a single Si adatom on diamond(111), with one H on each top C atom
functional: transition-state theory on PBEsol
remark: the same calculation in r2SCAN+rVV10 missed its lab check on barriers; the prefactor is assumed, and may be tenfold off; only a scale, as the barrier is under 3 kT
rate per path of hopping in the easiest direction (25 °C): 4.8e+11 s⁻¹
rate per path of hopping in the easiest direction (100 °C): 1e+12 s⁻¹
rate per path of hopping in the easiest direction (250 °C): 2.5e+12 s⁻¹
rate per path of hopping in the easiest direction (400 °C): 4.5e+12 s⁻¹

amorphous Ga2O3, O atom (neighbours Ga at 1.86 Å (which has 5 O), Ga at 1.92 Å (6 O), Ga at 1.95 Å (5 O)), defect-free, quenched sample 7, 1 eV broadening, energy scale calibrated to ZnO's measured peak
functional: r2SCAN with a full core hole
remark: such values missed their lab check; a learned potential made the glass
onset of the O K-edge absorption (where the cross-section reaches 0.25 Mb): 532.51 eV
centroid of the O K-edge absorption (over 528 to 548 eV): 539.31 eV
peak energy of the O K-edge absorption (1st of 3 peaks): 534.4 eV
peak energy of the O K-edge absorption (2nd of 3 peaks): 539.2 eV
peak energy of the O K-edge absorption (3rd of 3 peaks): 542.8 eV

an O vacancy with added NH near the interface of SiO2 on Si(001) (model 2), 0.8 Å into the Si from interface 1
functional: r2SCAN
remark: one site in one model; this method missed its lab check
N-H bond length (charge state 0): 1.015 Å
harmonic N-H stretch wavenumber (charge state 0): 3513 cm-1
anharmonic N-H stretch wavenumber (charge state 0): 3364 cm-1
harmonic N-D stretch wavenumber (charge state 0): 2567 cm-1
anharmonic N-D stretch wavenumber (charge state 0): 2487 cm-1

one Se atom on free-standing monolayer h-BN with a four-atom hole (one N and its three neighbours) whose 6 rim atoms each carry one H
functional: r2SCAN+rVV10
remark: r2SCAN+rVV10 missed the one such barrier measured; the atom probably desorbs more easily than it passes
barrier to pass through the sheet from where it lands: 1.62 eV

RuSi (space group Pm-3m), Ge on Ru's site, rich limits set by the pure elements or spontaneous vacancies, ignoring other compounds
functional: r2SCAN
remark: not checked against measurements; may not be converged with the cell's size
solution energy (Ru-rich, Ge from bulk Ge): 4.33 eV
solution energy (Si-rich, Ge from bulk Ge): 4.06 eV

3C-SiC (space group F-43m), Ni on Si's site, 3C polytype, charge 0, spin 1, about Cs symmetry, nucleus: C with 3 Si at 1.86 to 1.87 Å and 1 Ni at 1.96 Å, 1.96 Å from the atom with the most spin, mean of 2 alike
functional: PBEsol on HSE06 geometries
isotropic ¹³C hyperfine coupling a: 16.6 MHz
axial ¹³C hyperfine coupling b (A∥ = a + 2b): 9.61 MHz
net spin on the atom (in its Voronoi cell): 0.227 electrons

bcc Nb, V_Nb–Au_Nb pair, minimum-energy geometry along the jump path
functional: RPBE
remark: the same calculation in PBEsol missed its lab check
relaxation volume: -8.8 Å³

single Zn adatom on the Mg(0001) surface
functional: RPBE
remark: the same calculation in r2SCAN+rVV10 missed its lab check on metal adatoms
adsorption energy from the free atom (negative if bound): -0.192 eV

Ru (space group P63/mmc), randomly placed Zn atoms on Ru sites, 3.1 per 100 lattice sites, atoms at rest, averaged over directions
functional: r2SCAN + Kubo-Greenwood on PBEsol geometries
residual resistivity: 17.3 μΩ cm
residual resistivity per defect concentration: 5.5 μΩ cm per % of sites

reactant complex of the gas-phase abstraction MoH2(EtCp)2 + CH3 → MoH(EtCp)2 + CH4, 2S+1 = 2
functional: ωB97M-V//ωB97X-D3(BJ)
remark: not checked against measurements
enthalpy at 298 K relative to the separated reactants: -1.5 kJ/mol

clean AlAs(001) with the β form of the centred (4×4) reconstruction, reaction PH3(g) → PH2* + H* (dissociative adsorption) at the two atoms of one dimer (bare As and bare As), centre dimer within its dimer block, A = 1.28 nm²
functional: r2SCAN+rVV10
remark: this method missed its lab check on barriers; other bonds change too
reverse barrier: 0.57 eV

α-cristobalite SiO2(101) with 4.9 single silanols per nm², reaction Si-O-H* + SiCl4 → Si-O-SiCl3* + HCl (next cycle's ligand exchange; following O-H* + SiCl4 → O-SiCl3* + HCl and then O-SiCl3* + H2O → O-SiCl2(OH)* + HCl and then O-SiCl2(OH)* + H2O → O-SiCl(OH)2* + HCl and then O-SiCl(OH)2* + H2O → O-Si(OH)3* + HCl; the grafted Si is bonded to one O of the surface), 1.63 nm² cell
functional: HSE06-D3(BJ)//r2SCAN+rVV10 with a CCSD(T) cluster correction
remark: r2SCAN+rVV10 missed its lab check on barriers; a higher saddle may lie on the way
activation barrier (from the adsorbed state): 1.04 eV
transition-state energy (relative to the separated reactants): 0.54 eV
reverse barrier (from the adsorbed products): 1.21 eV
overall barrier (largest rise from any state to a later one, desorption included): 1.04 eV